Calculated properties

Q: What does WC give for Ni2In in Cmcm (remark: doubtful: it includes the strain energy of another functional's geometry)?
A: The energy relative to the P63/mmc structure is -22.77 meV/atom.